With r²SCAN+rVV10, we obtain for a gain peak (mostly the symmetric C-H stretch of CH3 bonded to N) in the infrared difference spectrum (after less before, reacting groups only, field normal to the surface, 20 cm-1 line width) of the step N-H* + Mo(NtBu)2(NMe2)2 → N-Mo(NtBu)2(NMe2)* + HNMe2 on (0001) face of beta-Si3N4 carrying 6.0 NH2 sites and 6.0 NH sites per nm² (lateral cell size 1.5 nm²) (remark: not checked against measurements; the product may have lower forms) an increase in infrared intensity per cell (equivalent single line of the same height) of 50 km/mol. Calculations on a gain peak (mostly the Ge-H stretch of GeH bonded to two Ge and two Si) in the infrared difference spectrum (after less before, reacting groups only, field normal to the surface, 20 cm-1 line width) of the step GeH3* → GeH* + H2(g) (at two bonded surface atoms (Ge-GeH3 and Ge-H)) on Si(110) slab with H atoms on the remaining surface sites (lateral cell size 1.3 nm²) with r²SCAN+rVV10 (remark: not checked against measurements; the product may have lower forms) yield an increase in infrared intensity per cell (equivalent single line of the same height) of 5.3 km/mol. Calculations on a gain peak (mostly the symmetric Ge-H stretch of GeH3 bonded to Ge) in the infrared difference spectrum (after less before, reacting groups only, field normal to the surface, 20 cm-1 line width) of the step Ge2H6(g) → GeH3* + GeH3* (at the two atoms of one dimer (bare Ge and bare Ge)) on Ge(001)-2×1 with adsorbed H on all spectator sites (lateral cell size 2.6 nm²) with r²SCAN+rVV10 (remark: not checked against measurements; the product may have lower forms) yield an increase in infrared intensity per cell (equivalent single line of the same height) of 60 km/mol. With r²SCAN+rVV10, we obtain for a gain peak (mostly the antisymmetric C-H stretch of CH3 bonded to Pt; the higher in wavenumber of 2 such) in the infrared difference spectrum (after less before, reacting groups only, field normal to the surface, 20 cm-1 line width) of the step Pt(MeCp)Me3 → C9H15Pt* + H* (Pt(MeCp)Me3 dissociates at a C-H bond of the ring's methyl) on Ru(0001), with a quarter layer of O in hcp hollows (2×2) (1.0 nm² cell) (remark: not checked against measurements; the product may have lower forms) an increase in infrared intensity per cell (equivalent single line of the same height) of 19 km/mol. With r²SCAN+rVV10, we obtain for a gain peak (mostly the C-C stretch of C bonded to three C and Ru) in the infrared difference spectrum (after less before, reacting groups only, field normal to the surface, 20 cm-1 line width) of the step Ru(dmbd)(CO)3 → Ru(dmbd)(CO)2* + CO* (dmbd = 2,3-dimethylbutadiene) on pristine Mo(110) slab (lateral cell size 1.1 nm²) (remark: not checked against measurements; the product may have lower forms) an increase in infrared intensity per cell (equivalent single line of the same height) of 5.9 km/mol. With r²SCAN+rVV10, we obtain for a gain peak (mostly the umbrella of CH3 bonded to Si) in the infrared difference spectrum (after less before, reacting groups only, field normal to the surface, 20 cm-1 line width) of the step SiMe3(NMe2) → SiMe3* + NMe2* on pristine W(110) slab (lateral cell size 1.1 nm²) (remark: not checked against measurements; the product may have lower forms) an increase in infrared intensity per cell (equivalent single line of the same height) of 1.2 km/mol. Calculations on a gain peak (mostly the antisymmetric deformation of CH3 bonded to Si) in the infrared difference spectrum (after less before, reacting groups only, field normal to the surface, 20 cm-1 line width) of the step SiMe3(NMe2) → SiMe3* + NMe2* on bare GaAs(110) (lateral cell size 1.4 nm²) with r²SCAN+rVV10 (remark: not checked against measurements; the product may have lower forms) yield an increase in infrared intensity per cell (equivalent single line of the same height) of 4.8 km/mol.